At the r2SCAN+U level, MoTcF6 (P4/mmm) shows a maximum local moment m_max of 1.72 Bohr magnetons and a magnetisation μ_0M of 0.00 T.
According to r²SCAN, La5FePb3 (P63/mcm) has a maximum local moment m_max of 2.50 Bohr magnetons, a magnetisation μ_0M of 0.04 T, an absolute spin polarisation at the Fermi level of 76 % and an energy gain of the FM state over the most stable alternative spin configuration of 77 meV per magnetic atom.
According to r²SCAN, TiMnFeAl (F-43m) has a maximum local moment m_max of 3.27 Bohr magnetons, a magnetisation μ_0M of 0.87 T, an absolute spin polarisation at the Fermi level of 15 % and an energy gain of the FM state over the most stable alternative spin configuration of 64 meV per magnetic atom.
According to r²SCAN, Ba2 La1 O6 Os1 (R-3) has a maximum local moment m_max of 1.37 Bohr magnetons, a magnetisation μ_0M of 0.00 T and an energy gain of the FM state over the most stable alternative spin configuration of -48 meV per magnetic atom.
At the r²SCAN level, Co2 Mn1 P2 (I4/mmm) shows a maximum local moment m_max of 4.17 Bohr magnetons, a magnetisation μ_0M of 0.98 T, an absolute spin polarisation at the Fermi level of 8 % and an energy gain of the FM state over the most stable alternative spin configuration of 10.4 meV per magnetic atom.
At the r²SCAN level, Fe4 S5 Tl1 (C2/m) shows a maximum local moment m_max of 3.10 Bohr magnetons, a magnetisation μ_0M of 0.00 T and an energy gain of the FM state over the most stable alternative spin configuration of -386 meV per magnetic atom.
At the PBE level, Ag2 Cu2 O3 (I41/amd) shows a maximum local moment m_max of 0.42 Bohr magnetons, a magnetisation μ_0M of 0.00 T and an energy gain of the FM state over the most stable alternative spin configuration of -20 meV per magnetic atom.
According to r2SCAN+U, Cs1 F5 Fe1 (P4/mmm) has a maximum local moment m_max of 3.26 Bohr magnetons, a magnetisation μ_0M of 0.00 T and an energy gain of the FM state over the most stable alternative spin configuration of -90.2 meV per magnetic atom.